DFT results

| compound | space group | system | theory | remark | result |
|---|---|---|---|---|---|
| Ca2Mg3Zn | P63/mmc | (10-10) surface, 15.9 Å film | DFT-LDA | - | computed band gap 0.00 eV |
| La-Ni-In compound LaNiIn | P-62m | (10-10)-oriented surface, 19.2 Å film | DFT (r2SCAN) | - | DOS near EF (about ±0.2 eV) 0.820 states/eV per atom |
| hafnium titanium silicide (Hf2Ti3Si4) | P21/c | - | DFT (r2SCAN) | - | lattice parameter along the a axis 6.784 angstrom; lattice constant b 6.773 angstrom; c 6.593 angstrom; lattice angle β of the conventional cell 109.1 deg |
| AuGeP2 | I-42d | neutral Ge-on-P antisite, 32-atom cell | DFT (r2SCAN) | - | mean outward displacement of first-shell atoms from the defect site 0.138 angstrom; largest atomic shift in the host crystal 0.263 angstrom |
| Sr2IrPtSn4 | Amm2 | - | r2SCAN+SOC | doubtful: it includes the strain energy of another functional's geometry | E_f -0.68 eV atom⁻¹ |
| zirconium ruthenium antimonide (ZrRuSb) | F-43m | (110)-oriented surface, 15.5 Å film | DFT (r2SCAN) | - | average nearest-neighbor distance ⟨dNN⟩ 2.653 angstrom; vertical distance between the film's topmost and bottommost nuclei 13.41 angstrom; shortest interatomic distance 2.528 angstrom |
| TaBSe | R-3m | neutral Ta interstitial, 24-atom cell | optB88-vdW | - | DOS near EF (about ±0.4 eV) 0.418 states/eV per atom |
| MnTlAsI6(11-20) surface | P312 | 14.6 Å film | hybrid DFT (HSE06) | - | valence band maximum below the vacuum level 6.44 eV |
| Mg-Au-Zn compound Mg6AuZn | I4/mmm | - | hybrid DFT (HSE06) | doubtful: it includes the strain energy of another functional's geometry | E_f -0.17 eV atom⁻¹ |
| Ca-La-Pd compound CaLa2Pd2 | P4/mbm | neutral Ca interstitial, 30-atom cell | DFT (r2SCAN) | - | largest atomic shift in the host crystal 3.257 angstrom |
| La5Ag3 | P4/mmm | (110) surface, 13.3 Å film | DFT (r2SCAN) | - | DOS near EF (about ±0.2 eV) 1.076 states/eV per atom |
| Zn3Cd2S4Se | P1 | - | WC | doubtful: it includes the strain energy of another functional's geometry | alloy formation enthalpy from the I-4 parent compounds Cd5S4Se and Zn5S4Se 7.498 meV/atom |
| cadmium mercury telluride (Cd2HgTe3) | Cc | Al atom occupying a Hg lattice site, 1 in 6 | DFT (r2SCAN) | doubtful | ΔE_sub -0.01 eV |
| TiAg4 | Immm | - | hybrid DFT (HSE06) | - | DOS near EF (about ±0.4 eV) 0.440 states/eV per atom |
| cesium cadmium iodide (Cs2CdI4) | P21/m | Al atom occupying a Cd lattice site, 1 in 4 | DFT (PBEsol) | - | ΔE_sub 1.07 eV |
| vanadium manganese bromide (V2MnBr6) | C2/m | 2D slab, 1 layer | r2SCAN+rVV10 | not the ground state; doubtful | harmonic mean of the directional hole effective masses 4.706 m_0 |
| Co-Zn-Ga compound Co4ZnGa3 | P4/mmm | (110)-oriented surface, 8.0 Å film | hybrid DFT (HSE06) | - | computed band gap 0.00 eV |
| ordered Cd0.5Hg0.5S(010) surface | Pmc21 | 14.3 Å film | r2SCAN+rVV10 | - | valence band maximum below the vacuum level 6.07 eV |
| La-Co-In-Sn compound La10Co2InSn | I4/mmm | - | DFT (PBEsol) | - | E_f -0.24 eV atom⁻¹ |
| Ti-Ni-Al compound TiNi2Al5 | I4/mmm | - | DFT (r2SCAN) | - | DOS near EF (about ±0.4 eV) 0.318 states/eV per atom |
| ruthenium oxide (Ru2O5) | C2/m | neutral vacant O site (site 2 of 3), 28-atom cell, O-rich | r2SCAN+D3(BJ)-ATM | - | E_form 2.94 eV |
| Au-Ag-Sn compound Au4Ag3Sn2 | C2/m | - | DFT (r2SCAN) | without LO-TO splitting | ω_max(Γ) 133 cm^-1 |
| zirconium titanium tungsten nitride (ZrTi2WN2) | Amm2 | (010)-oriented surface, 3.5 Å film | DFT-LDA | - | computed band gap 0.00 eV |
| zirconium iodide (ZrI2) | - | neutral vacant I site (site 2 of 2) in a sheet, 36-atom cell | hybrid DFT (HSE06) | doubtful | conduction band minimum below the vacuum level 3.55 eV |